atomic H adsorbed on bare Si(111), with adatoms and rest atoms (2×2), coverage of 0.65 nm⁻² by r2SCAN+rVV10 (remark: the gap nearly closes, so it's sensitive to the cell and method) → shortest bond length between an H atom of the adsorbate and an Si atom of the surface 1.49 angstrom